DFT results

crystal, symmetry, method, result
RbKIn2I4, P2/m, r²SCAN+rVV10, EFG tensor eigenvalue Vzz for Rb -0.45 ×10²¹ V/m²; electric field gradient asymmetry η at the rubidium nucleus 0.84; size of the Rb NMR quadrupolar coupling CQ 1.46 MHz; highest zero-field quadrupole resonance frequency of the Rb nuclei 0.809 MHz; EFG tensor eigenvalue Vzz for K -0.23 ×10²¹ V/m²; electric field gradient asymmetry η at the potassium nucleus 0.58
Ba2Ni(BO3)2, R-3m, r²SCAN+U, EFG tensor eigenvalue Vzz for O -7.64 ×10²¹ V/m²; electric field gradient asymmetry η at the oxygen nucleus 0.72; size of the O NMR quadrupolar coupling CQ 4.73 MHz; highest zero-field quadrupole resonance frequency of the O nuclei 1.31 MHz
AcTiO3Cl, C2/m, r2SCAN, EFG tensor eigenvalue Vzz for Cl -1.12 ×10²¹ V/m²; electric field gradient asymmetry η at the chlorine nucleus 1; size of the Cl NMR quadrupolar coupling CQ 2.21 MHz; highest zero-field quadrupole resonance frequency of the Cl nuclei 1.27 MHz
Ti5Ru6Sn, Immm, r2SCAN, EFG tensor eigenvalue Vzz for Sn -2.26 ×10²¹ V/m²; electric field gradient asymmetry η at the tin nucleus 0.67
YSbBr6, C2, r²SCAN+rVV10, EFG tensor eigenvalue Vzz for Y 0.83 ×10²¹ V/m²; electric field gradient asymmetry η at the yttrium nucleus 0.22; EFG tensor eigenvalue Vzz for Sb -0.38 ×10²¹ V/m²; electric field gradient asymmetry η at the antimony nucleus 0.35; size of the Sb NMR quadrupolar coupling CQ 5.00 MHz; highest zero-field quadrupole resonance frequency of the Sb nuclei 1.47 MHz
Ba2GdInS5, Cmc21, r²SCAN+rVV10, EFG tensor eigenvalue Vzz for Gd -4.63 ×10²¹ V/m²; electric field gradient asymmetry η at the gadolinium nucleus 0.88; size of the Gd NMR quadrupolar coupling CQ 142 MHz; highest zero-field quadrupole resonance frequency of the Gd nuclei 79.8 MHz; EFG tensor eigenvalue Vzz for In 11.6 ×10²¹ V/m²; electric field gradient asymmetry η at the indium nucleus 0.76
Cs2SrBr3Cl, Immm, r²SCAN+rVV10, EFG tensor eigenvalue Vzz for Cs -2.80 ×10²¹ V/m²; electric field gradient asymmetry η at the cesium nucleus 0.16; size of the Cs NMR quadrupolar coupling CQ 0.232 MHz; highest zero-field quadrupole resonance frequency of the Cs nuclei 0.050 MHz; EFG tensor eigenvalue Vzz for Sr -1.75 ×10²¹ V/m²; electric field gradient asymmetry η at the strontium nucleus 0.45
V2W3Mo2, C2/m, r2SCAN, EFG tensor eigenvalue Vzz for V -0.79 ×10²¹ V/m²; electric field gradient asymmetry η at the vanadium nucleus 0.67; size of the V NMR quadrupolar coupling CQ 0.998 MHz; highest zero-field quadrupole resonance frequency of the V nuclei 0.204 MHz; EFG tensor eigenvalue Vzz for Mo 0.65 ×10²¹ V/m²; electric field gradient asymmetry η at the molybdenum nucleus 0.94
Rh2InSi, Cmcm, r2SCAN, EFG tensor eigenvalue Vzz for Rh 2.86 ×10²¹ V/m²; electric field gradient asymmetry η at the rhodium nucleus 0.92; EFG tensor eigenvalue Vzz for In -6.12 ×10²¹ V/m²; electric field gradient asymmetry η at the indium nucleus 0.30; size of the In NMR quadrupolar coupling CQ 114 MHz; highest zero-field quadrupole resonance frequency of the In nuclei 18.9 MHz
CsPaI6, R-3m, r²SCAN+rVV10, EFG tensor eigenvalue Vzz for Cs -0.49 ×10²¹ V/m²; electric field gradient asymmetry η at the cesium nucleus 0.01; size of the Cs NMR quadrupolar coupling CQ 0.041 MHz; highest zero-field quadrupole resonance frequency of the Cs nuclei 0.009 MHz; EFG tensor eigenvalue Vzz for Pa 4.85 ×10²¹ V/m²; electric field gradient asymmetry η at the protactinium nucleus 0.00
Na2CoFeF8, Cmmm, r²SCAN+U, EFG tensor eigenvalue Vzz for Na -0.60 ×10²¹ V/m²; electric field gradient asymmetry η at the sodium nucleus 0.21; size of the Na NMR quadrupolar coupling CQ 1.51 MHz; highest zero-field quadrupole resonance frequency of the Na nuclei 0.762 MHz; EFG tensor eigenvalue Vzz for Co 12.2 ×10²¹ V/m²; electric field gradient asymmetry η at the cobalt nucleus 0.18
Li2BaMg(PO4)2, P-3, r2SCAN, EFG tensor eigenvalue Vzz for Li 0.083 ×10²¹ V/m²; electric field gradient asymmetry η at the lithium nucleus 0.00; size of the Li NMR quadrupolar coupling CQ 0.081 MHz; highest zero-field quadrupole resonance frequency of the Li nuclei 0.040 MHz; EFG tensor eigenvalue Vzz for Ba -3.07 ×10²¹ V/m²; electric field gradient asymmetry η at the barium nucleus 0.00